Relaxed structures from a DFT study of Ta substituting for Cu at the (112)[1-10] symmetric tilt grain boundary in θ-CuAl2

They can include metastable forms and reference structures, such as a clean host or a free molecule. Learned potentials proposed many of the starting structures, and made any amorphous part.

A periodic cell (Al92Cu45Ta), relaxed in r2SCAN with the first 26 atoms held:
138
Lattice="8.4873 4.8752 0 0 9.7504 0 0 0 24.1337" pbc="T T T"
Cu 2.206 10.492 0.028
Al 5.259 6.214 0.235
Cu 5.397 8.657 0.212
Al 5.373 11.349 0.301
Al 1.018 3.475 0.866
Al 1.043 8.431 1.056
Cu 7.33 7.245 1.544
Cu 3.241 7.186 1.645
Cu 7.439 12.091 1.563
Cu 3.236 2.311 1.651
Al 3.938 4.649 1.85
Al 6.684 4.675 1.794
Al 3.839 9.618 1.832
Al 6.823 9.653 1.849
Cu 1.075 7.252 22.241
Cu 5.279 7.357 22.188
Al 4.603 9.841 22.171
Cu 5.276 12.266 22.185
Cu 1.073 2.346 22.286
Al 7.438 8.477 22.813
Al 7.352 13.242 23.09
Al 3.236 3.047 23.456
Al 3.141 7.976 23.458
Al 8.261 5.855 23.911
Al 8.46 10.733 23.936
Cu 2.489 5.522 24.067
Al 1.088 1.103 2.398
Al 1.13 5.881 2.382
Al 5.332 7.311 3.072
Al 5.349 12.144 3.064
Cu 7.464 6.06 3.739
Al 2.425 3.558 3.809
Cu 3.239 6.026 3.782
Al 2.446 8.422 3.813
Al 8.262 8.449 3.77
Cu 3.227 10.921 3.812
Cu 7.495 10.959 3.786
Al 8.268 13.351 3.757
Al 5.373 4.756 4.435
Al 5.366 9.631 4.443
Al 1.118 1.268 5.207
Al 1.13 6.129 5.195
Al 4.047 2.426 5.835
Cu 7.503 4.875 5.837
Al 6.712 7.326 5.834
Cu 7.488 9.755 5.834
Cu 3.254 4.861 5.852
Al 4.021 7.295 5.856
Cu 3.26 9.725 5.858
Al 6.735 12.202 5.876
Al 1.127 3.628 6.513
Al 1.136 8.475 6.463
Al 5.403 4.965 7.247
Al 5.372 9.856 7.293
Cu 3.263 3.682 7.896
Al 2.512 6.132 7.926
Al 8.259 6.152 7.898
Cu 7.511 8.606 7.907
Al 2.511 11.005 7.864
Al 8.31 11.067 7.906
Cu 3.294 8.544 7.952
Cu 7.512 13.462 7.956
Al 5.397 7.304 8.549
Al 5.455 12.24 8.614
Al 1.179 8.52 9.166
Al 1.139 4.039 9.339
Al 4.151 4.963 9.893
Al 6.799 9.939 9.879
Cu 3.346 2.546 9.965
Cu 7.512 7.41 9.999
Al 4.059 9.766 9.987
Cu 3.24 7.268 10.087
Al 6.93 4.963 10.152
Cu 7.603 12.292 10.187
Al 1.17 1.447 10.257
Al 1.142 6.215 11.14
Al 5.454 7.016 11.284
Al 5.364 12.082 11.469
Al 0.865 9.121 11.719
Al 8.233 8.719 11.92
Al 2.665 3.749 11.984
Cu 5.699 9.533 12.036
Ta 3.028 10.929 12.244
Al 3.341 8.365 12.386
Cu 7.13 13.443 12.398
Cu 3.332 6.008 12.452
Al 7.428 6.087 13.069
Al 7.327 11.046 13.252
Al 5.01 4.54 13.511
Cu 0.969 2.522 13.628
Cu 0.957 7.44 13.621
Cu 5.227 7.29 13.698
Al 1.456 5.057 13.874
Al 4.573 9.961 14.145
Al 1.736 9.855 14.185
Al 7.291 8.552 14.519
Al 7.375 13.488 14.749
Al 3.226 2.52 14.794
Al 3.1 7.266 15.129
Cu 1.004 3.641 15.848
Al 5.902 6.073 15.835
Cu 5.165 3.655 15.862
Al 0.209 6.159 15.944
Cu 5.222 8.505 15.935
Al 0.107 1.283 15.97
Cu 1.013 8.511 15.964
Al 6.041 11.069 16.02
Al 3.1 4.951 16.49
Al 3.123 9.898 16.643
Al 7.355 8.499 17.311
Al 7.322 13.369 17.416
Cu 1.009 4.85 17.943
Al 1.759 2.426 17.961
Cu 5.207 4.88 17.98
Al 1.788 7.302 17.992
Al 4.477 7.319 18
Cu 0.981 9.744 18.01
Cu 5.238 9.749 18.027
Al 4.447 12.206 17.995
Al 7.351 6.154 18.611
Al 7.365 10.993 18.623
Al 3.117 4.831 19.372
Al 3.121 9.704 19.411
Al 0.195 3.585 20.011
Cu 0.987 6.077 20.024
Cu 0.989 1.219 20.054
Al 6.02 3.658 20.067
Cu 5.247 6.114 20.064
Al 0.196 8.467 20.058
Al 6.026 8.536 20.083
Cu 5.249 10.99 20.09
Al 3.123 2.479 20.707
Al 3.123 7.356 20.703
Al 7.368 5.93 21.397
Al 7.385 10.929 21.414
Al 1.719 4.739 21.921
Al 1.747 9.648 21.943
Al 4.536 4.924 22.092

A slab (Al92Cu45Ta), relaxed in r2SCAN with the first 26 atoms held:
138
Lattice="8.4873 4.8752 0 0 9.7504 0 0 0 36.73" pbc="T T F"
Al 4.653 9.861 16.33
Cu 5.326 12.283 16.344
Cu 1.134 2.365 16.442
Cu 1.128 7.278 16.404
Cu 5.34 7.372 16.353
Al 7.498 8.501 16.944
Al 7.402 13.268 17.236
Al 3.289 3.054 17.622
Al 3.202 7.982 17.62
Al 0.022 5.878 18.091
Al 8.321 5.877 18.073
Cu 2.542 5.522 18.235
Cu 2.274 10.495 18.33
Al 5.314 6.227 18.544
Cu 5.461 8.673 18.502
Al 5.428 11.358 18.605
Al 1.071 3.484 19.176
Al 1.094 8.432 19.334
Cu 7.394 7.242 19.864
Cu 7.496 12.094 19.878
Cu 3.29 2.313 19.969
Cu 3.291 7.186 19.957
Al 6.75 4.679 20.083
Al 3.899 9.619 20.14
Al 6.899 9.654 20.135
Al 3.986 4.658 20.159
Al 3.208 8.314 6.543
Al 3.203 3.481 6.976
Cu 3.201 6.042 7.179
Al 7.558 6.23 7.544
Al 7.326 11.102 7.538
Al 1.13 4.962 7.66
Al 5.261 4.968 7.691
Cu 1.136 7.435 7.792
Cu 5.272 7.443 7.806
Cu 1.14 2.538 7.92
Cu 5.266 12.294 7.931
Al 1.753 9.945 7.957
Al 4.644 9.949 7.976
Al 7.393 8.648 8.605
Al 7.494 13.518 8.596
Al 3.206 7.393 9.35
Al 3.206 2.4 9.47
Cu 1.095 3.789 10.005
Cu 5.314 3.795 10.024
Al 0.335 6.222 10.022
Al 6.066 6.238 10.046
Cu 1.071 8.615 10.011
Cu 5.328 8.627 10.04
Al 0.318 1.347 10.062
Al 6.086 11.109 10.081
Al 3.203 5.056 10.681
Al 3.197 9.832 10.71
Al 7.442 8.578 11.437
Al 7.44 13.453 11.435
Al 1.839 2.514 12.096
Cu 1.076 4.947 12.102
Cu 5.319 4.962 12.131
Al 1.844 7.39 12.09
Al 4.545 7.404 12.112
Cu 1.066 9.822 12.105
Cu 5.323 9.841 12.147
Al 4.56 12.285 12.121
Al 7.441 6.227 12.747
Al 7.441 11.101 12.753
Al 3.196 4.884 13.523
Al 3.192 9.728 13.518
Cu 1.067 1.27 14.182
Al 0.257 3.646 14.15
Al 6.098 3.706 14.21
Cu 1.059 6.145 14.174
Cu 5.324 6.173 14.214
Al 0.271 8.527 14.164
Al 6.087 8.587 14.227
Cu 5.315 11.038 14.23
Al 3.188 2.528 14.852
Al 3.19 7.407 14.861
Al 7.442 5.949 15.543
Al 7.452 10.951 15.558
Al 1.779 4.776 16.071
Al 1.816 9.681 16.084
Al 4.597 4.947 16.241
Al 1.143 1.1 20.707
Al 1.183 5.899 20.69
Al 5.378 7.298 21.395
Al 5.403 12.122 21.383
Cu 7.511 6.043 22.043
Al 2.466 3.546 22.138
Cu 3.283 6.021 22.131
Al 2.485 8.418 22.133
Al 8.301 8.431 22.093
Cu 7.548 10.934 22.106
Al 8.307 13.334 22.08
Cu 3.266 10.902 22.152
Al 5.407 4.732 22.718
Al 5.396 9.612 22.748
Al 1.134 1.234 23.549
Al 1.161 6.13 23.531
Al 4.026 2.404 24.238
Cu 3.251 4.827 24.208
Cu 7.537 4.866 24.151
Al 4.023 7.287 24.245
Al 6.769 7.281 24.163
Cu 3.25 9.701 24.219
Cu 7.526 9.707 24.164
Al 6.742 12.165 24.166
Al 1.155 3.586 24.872
Al 1.14 8.473 24.924
Al 5.369 4.967 25.431
Al 5.372 9.838 25.518
Al 8.338 11.024 26.194
Cu 7.501 13.368 26.236
Al 2.546 6.114 26.347
Al 8.328 6.116 26.344
Cu 7.515 8.5 26.264
Al 2.543 10.987 26.309
Cu 3.271 3.662 26.355
Cu 3.244 8.528 26.352
Al 5.32 7.35 26.973
Al 5.378 12.198 27.009
Al 1.13 3.616 27.681
Al 6.339 5.043 27.811
Al 1.02 8.532 27.806
Al 6.532 9.948 27.948
Cu 3.343 2.415 28.54
Cu 3.198 7.282 28.576
Al 3.384 9.713 28.586
Al 3.313 4.853 28.679
Cu 7.33 12.345 28.722
Ta 7.382 7.413 28.808
Al 1.159 1.236 28.933
Al 0.869 6.032 28.916
Cu 5.258 3.773 29.621
Cu 5.222 8.69 29.688
Al 5.177 6.27 29.89
Al 5.195 11.181 29.986
Al 7.483 4.878 30.076
Al 7.4 9.724 30.417

A slab (Al92Cu45Ta), relaxed in r2SCAN with the first 26 atoms held:
138
Lattice="8.4873 4.8752 0 0 9.7504 0 0 0 36.73" pbc="T T F"
Al 4.653 9.861 16.33
Cu 5.326 12.283 16.344
Cu 1.134 2.365 16.442
Cu 1.128 7.278 16.404
Cu 5.34 7.372 16.353
Al 7.498 8.501 16.944
Al 7.402 13.268 17.236
Al 3.289 3.054 17.622
Al 3.202 7.982 17.62
Al 0.022 5.878 18.091
Al 8.321 5.877 18.073
Cu 2.542 5.522 18.235
Cu 2.274 10.495 18.33
Al 5.314 6.227 18.544
Cu 5.461 8.673 18.502
Al 5.428 11.358 18.605
Al 1.071 3.484 19.176
Al 1.094 8.432 19.334
Cu 7.394 7.242 19.864
Cu 7.496 12.094 19.878
Cu 3.29 2.313 19.969
Cu 3.291 7.186 19.957
Al 6.75 4.679 20.083
Al 3.899 9.619 20.14
Al 6.899 9.654 20.135
Al 3.986 4.658 20.159
Al 3.2 2.317 6.738
Al 3.206 7.503 6.768
Al 0.822 4.885 7.113
Al 5.558 4.899 7.148
Al 7.64 6.247 7.507
Al 7.232 11.112 7.501
Cu 1.099 7.296 7.847
Al 1.774 9.8 7.823
Cu 1.147 2.57 7.876
Cu 5.299 7.305 7.88
Al 4.619 9.802 7.859
Cu 5.248 12.323 7.889
Ta 3.184 4.911 8.196
Al 7.348 8.632 8.623
Al 7.534 13.499 8.608
Al 3.205 2.435 9.499
Al 3.205 7.323 9.53
Al 0.398 6.14 9.926
Al 0.344 1.318 10.04
Cu 1.095 3.77 9.97
Cu 5.307 3.787 9.979
Al 6.021 6.162 9.966
Cu 1.093 8.6 10.009
Cu 5.305 8.612 10.049
Al 6.06 11.079 10.063
Al 3.196 9.839 10.69
Al 3.199 4.973 10.854
Al 7.453 8.56 11.407
Al 7.428 13.436 11.4
Al 1.829 2.505 12.098
Cu 1.044 4.934 12.108
Cu 5.346 4.945 12.137
Al 1.828 7.375 12.11
Al 4.552 7.387 12.135
Cu 1.061 9.801 12.1
Cu 5.329 9.821 12.148
Al 4.565 12.275 12.121
Al 7.446 6.22 12.723
Al 7.436 11.095 12.732
Al 3.19 9.734 13.504
Al 3.198 4.88 13.569
Cu 1.066 1.264 14.172
Al 0.251 3.639 14.155
Al 6.102 3.701 14.22
Cu 1.053 6.14 14.18
Cu 5.33 6.166 14.218
Al 0.272 8.527 14.17
Al 6.087 8.586 14.233
Cu 5.314 11.035 14.224
Al 3.187 2.525 14.851
Al 3.193 7.404 14.852
Al 7.448 5.951 15.536
Al 7.447 10.955 15.555
Al 1.77 4.772 16.084
Al 1.831 9.683 16.077
Al 4.6 4.947 16.254
Al 1.143 1.105 20.709
Al 1.187 5.891 20.692
Al 5.377 7.291 21.398
Al 5.402 12.124 21.387
Cu 7.508 6.038 22.043
Al 2.465 3.542 22.137
Cu 3.275 6.017 22.137
Al 2.486 8.416 22.137
Al 8.301 8.425 22.088
Cu 7.551 10.931 22.09
Al 8.311 13.329 22.071
Cu 3.27 10.903 22.158
Al 5.394 4.733 22.741
Al 5.397 9.609 22.74
Al 1.134 1.23 23.539
Al 1.155 6.109 23.552
Cu 7.523 4.835 24.135
Al 6.743 12.143 24.15
Cu 3.244 4.813 24.217
Al 6.742 7.263 24.15
Cu 3.244 9.691 24.221
Cu 7.528 9.707 24.151
Al 4.005 2.395 24.257
Al 4.002 7.268 24.252
Al 1.146 3.568 24.906
Al 1.147 8.451 24.908
Al 5.36 4.92 25.489
Al 5.359 9.794 25.485
Al 8.349 6.105 26.237
Cu 7.503 8.46 26.22
Al 8.347 10.983 26.243
Cu 7.503 13.34 26.213
Cu 3.228 3.637 26.36
Al 2.528 6.094 26.35
Cu 3.233 8.515 26.361
Al 2.532 10.968 26.357
Al 5.308 7.291 26.99
Al 5.307 12.174 26.993
Al 1.044 3.64 27.782
Al 1.04 8.518 27.78
Al 6.465 9.878 27.847
Al 6.48 5.003 27.851
Cu 7.356 7.357 28.538
Cu 7.356 12.224 28.537
Cu 3.258 2.387 28.598
Al 3.439 4.827 28.607
Cu 3.259 7.263 28.592
Al 3.426 9.701 28.621
Al 1.003 1.217 28.958
Al 1.009 6.092 28.951
Cu 5.365 3.723 29.608
Cu 5.361 8.599 29.61
Al 5.342 6.227 29.935
Al 5.335 11.103 29.938
Al 7.643 4.573 30.191
Al 7.634 9.471 30.19

A slab (Al92Cu45Ta), relaxed in r2SCAN with the first 26 atoms held:
138
Lattice="8.4873 4.8752 0 0 9.7504 0 0 0 36.73" pbc="T T F"
Al 4.653 9.861 16.33
Cu 5.326 12.283 16.344
Cu 1.134 2.365 16.442
Cu 1.128 7.278 16.404
Cu 5.34 7.372 16.353
Al 7.498 8.501 16.944
Al 7.402 13.268 17.236
Al 3.289 3.054 17.622
Al 3.202 7.982 17.62
Al 0.022 5.878 18.091
Al 8.321 5.877 18.073
Cu 2.542 5.522 18.235
Cu 2.274 10.495 18.33
Al 5.314 6.227 18.544
Cu 5.461 8.673 18.502
Al 5.428 11.358 18.605
Al 1.071 3.484 19.176
Al 1.094 8.432 19.334
Cu 7.394 7.242 19.864
Cu 7.496 12.094 19.878
Cu 3.29 2.313 19.969
Cu 3.291 7.186 19.957
Al 6.75 4.679 20.083
Al 3.899 9.619 20.14
Al 6.899 9.654 20.135
Al 3.986 4.658 20.159
Al 3.206 8.309 6.547
Al 3.2 3.478 6.978
Cu 3.198 6.038 7.187
Al 7.556 6.226 7.541
Al 7.322 11.097 7.538
Al 1.126 4.957 7.657
Al 5.262 4.964 7.687
Cu 1.132 7.431 7.791
Cu 5.269 7.439 7.809
Cu 1.137 2.534 7.918
Cu 5.264 12.29 7.931
Al 1.747 9.941 7.955
Al 4.639 9.946 7.979
Al 7.391 8.643 8.606
Al 7.491 13.514 8.595
Al 3.203 7.392 9.353
Al 3.204 2.395 9.47
Cu 1.092 3.785 10.004
Cu 5.311 3.792 10.023
Al 0.333 6.217 10.021
Al 6.065 6.234 10.045
Cu 1.067 8.611 10.011
Cu 5.326 8.624 10.042
Al 0.315 1.343 10.062
Al 6.085 11.106 10.081
Al 3.199 5.051 10.68
Al 3.194 9.829 10.712
Al 7.441 8.576 11.438
Al 7.437 13.45 11.435
Al 1.836 2.51 12.095
Cu 1.075 4.943 12.101
Cu 5.316 4.959 12.129
Al 1.841 7.387 12.088
Al 4.542 7.402 12.113
Cu 1.064 9.819 12.106
Cu 5.321 9.839 12.148
Al 4.557 12.282 12.12
Al 7.439 6.224 12.747
Al 7.44 11.097 12.753
Al 3.196 4.881 13.524
Al 3.19 9.726 13.521
Cu 1.066 1.267 14.182
Al 0.257 3.644 14.151
Al 6.097 3.704 14.207
Cu 1.059 6.143 14.173
Cu 5.323 6.17 14.211
Al 0.27 8.524 14.164
Al 6.087 8.585 14.227
Cu 5.314 11.037 14.231
Al 3.187 2.526 14.854
Al 3.192 7.403 14.863
Al 7.441 5.949 15.543
Al 7.452 10.951 15.561
Al 1.784 4.774 16.069
Al 1.816 9.68 16.084
Al 4.604 4.946 16.243
Al 1.134 1.106 20.708
Al 1.172 5.898 20.698
Al 5.378 7.279 21.387
Al 5.401 12.117 21.39
Al 2.454 3.547 22.124
Cu 3.265 6.02 22.127
Cu 7.519 6.042 22.058
Al 2.487 8.421 22.131
Al 8.302 8.432 22.112
Cu 3.261 10.895 22.134
Cu 7.541 10.918 22.131
Al 8.319 13.332 22.076
Al 5.412 4.731 22.679
Al 5.406 9.597 22.711
Al 1.157 1.249 23.577
Al 1.158 6.125 23.568
Al 4.008 2.405 24.157
Cu 3.239 4.827 24.202
Cu 7.565 4.855 24.174
Al 4.038 7.28 24.178
Al 6.816 7.286 24.216
Cu 3.247 9.713 24.212
Cu 7.583 9.691 24.227
Al 6.809 12.176 24.178
Al 1.139 8.471 24.938
Al 1.179 3.577 24.971
Al 5.418 5.103 25.318
Al 5.445 9.566 25.391
Cu 3.353 3.681 26.326
Cu 3.302 8.437 26.282
Al 8.272 11.016 26.34
Al 2.578 6.098 26.422
Al 8.254 6.081 26.396
Cu 7.568 8.505 26.416
Al 2.511 10.985 26.378
Cu 7.464 13.453 26.354
Al 5.445 11.985 26.559
Al 5.4 7.254 27.138
Al 1.231 8.678 27.712
Al 5.359 4.595 27.762
Al 4.584 9.858 27.814
Al 1.282 3.757 27.878
Cu 7.262 12.223 28.515
Cu 7.479 7.247 28.602
Ta 3.631 2.484 28.666
Cu 3.339 7.48 28.746
Al 7.419 9.708 28.701
Al 1.093 6.324 28.885
Al 1.253 1.357 28.965
Al 7.662 4.794 29.212
Al 3.29 4.999 29.515
Cu 5.505 8.612 29.701
Cu 5.542 3.814 30.019
Al 5.561 6.292 29.999
Al 3.273 9.734 30.022
Al 5.599 11.057 30.094

A slab (Al92Cu45Ta), relaxed in r2SCAN with the first 26 atoms held:
138
Lattice="8.4873 4.8752 0 0 9.7504 0 0 0 36.73" pbc="T T F"
Al 4.653 9.861 16.33
Cu 5.326 12.283 16.344
Cu 1.134 2.365 16.442
Cu 1.128 7.278 16.404
Cu 5.34 7.372 16.353
Al 7.498 8.501 16.944
Al 7.402 13.268 17.236
Al 3.289 3.054 17.622
Al 3.202 7.982 17.62
Al 0.022 5.878 18.091
Al 8.321 5.877 18.073
Cu 2.542 5.522 18.235
Cu 2.274 10.495 18.33
Al 5.314 6.227 18.544
Cu 5.461 8.673 18.502
Al 5.428 11.358 18.605
Al 1.071 3.484 19.176
Al 1.094 8.432 19.334
Cu 7.394 7.242 19.864
Cu 7.496 12.094 19.878
Cu 3.29 2.313 19.969
Cu 3.291 7.186 19.957
Al 6.75 4.679 20.083
Al 3.899 9.619 20.14
Al 6.899 9.654 20.135
Al 3.986 4.658 20.159
Al 3.209 8.31 6.542
Al 3.204 3.478 6.975
Cu 3.202 6.039 7.181
Al 7.56 6.227 7.54
Al 7.326 11.097 7.537
Al 1.131 4.958 7.657
Al 5.263 4.965 7.689
Cu 1.136 7.431 7.791
Cu 5.274 7.439 7.805
Cu 1.142 2.535 7.918
Cu 5.268 12.29 7.93
Al 1.752 9.941 7.953
Al 4.643 9.945 7.975
Al 7.394 8.644 8.603
Al 7.495 13.515 8.594
Al 3.207 7.391 9.349
Al 3.208 2.396 9.468
Cu 1.097 3.786 10.003
Cu 5.316 3.792 10.023
Al 0.337 6.217 10.02
Al 6.069 6.234 10.045
Cu 1.071 8.612 10.009
Cu 5.329 8.623 10.04
Al 0.32 1.345 10.06
Al 6.088 11.105 10.079
Al 3.204 5.053 10.68
Al 3.198 9.829 10.709
Al 7.443 8.576 11.435
Al 7.44 13.45 11.435
Al 1.841 2.511 12.095
Cu 1.078 4.943 12.101
Cu 5.32 4.959 12.129
Al 1.844 7.386 12.087
Al 4.545 7.402 12.112
Cu 1.068 9.819 12.104
Cu 5.324 9.839 12.145
Al 4.56 12.282 12.118
Al 7.442 6.225 12.747
Al 7.443 11.096 12.752
Al 3.198 4.879 13.524
Al 3.193 9.726 13.518
Al 0.257 3.643 14.15
Cu 1.068 1.265 14.18
Al 6.099 3.704 14.209
Cu 1.06 6.143 14.173
Cu 5.325 6.171 14.212
Al 0.272 8.525 14.162
Al 6.085 8.586 14.226
Cu 5.315 11.036 14.229
Al 3.187 2.525 14.854
Al 3.192 7.404 14.861
Al 7.443 5.948 15.543
Al 7.453 10.948 15.56
Al 1.778 4.774 16.071
Al 1.814 9.68 16.086
Al 4.597 4.947 16.239
Al 1.142 1.106 20.71
Al 1.181 5.889 20.693
Al 5.373 7.307 21.389
Al 5.403 12.123 21.386
Cu 7.5 6.058 22.043
Al 2.458 3.542 22.131
Cu 3.278 6.018 22.124
Al 2.496 8.425 22.148
Al 8.289 8.442 22.12
Cu 7.545 10.93 22.103
Al 8.313 13.333 22.07
Cu 3.279 10.906 22.151
Al 5.392 4.742 22.739
Al 5.405 9.612 22.787
Al 1.149 1.25 23.531
Al 1.151 6.106 23.538
Cu 7.537 4.872 24.118
Cu 3.234 4.824 24.205
Al 4.024 7.274 24.223
Al 6.763 7.29 24.218
Cu 3.294 9.72 24.23
Cu 7.505 9.727 24.203
Al 6.735 12.156 24.152
Al 4.02 2.406 24.25
Al 1.198 8.482 24.843
Al 1.096 3.594 24.9
Al 5.37 4.921 25.481
Al 5.392 9.887 25.652
Cu 7.559 13.387 26.138
Cu 3.195 3.642 26.314
Al 2.552 6.116 26.338
Al 8.315 6.111 26.286
Cu 3.299 8.524 26.338
Al 8.333 10.992 26.26
Cu 7.46 8.553 26.357
Al 2.525 10.96 26.355
Al 5.364 7.25 26.953
Al 5.301 12.295 27.06
Al 1.091 3.633 27.732
Al 1.19 8.588 27.67
Al 6.467 4.882 27.915
Al 6.448 10.169 28.196
Cu 7.567 12.34 28.334
Cu 3.231 2.422 28.548
Cu 7.443 7.135 28.494
Al 3.57 4.814 28.571
Cu 3.338 7.287 28.566
Al 3.731 9.789 28.587
Al 1.093 6.098 28.895
Al 1.146 1.198 29.055
Cu 5.515 8.339 29.443
Ta 5.44 3.278 29.81
Al 8.049 8.914 30.031
Al 5.422 6.01 30.068
Al 7.872 14.167 30.186
Al 7.383 11.367 30.662
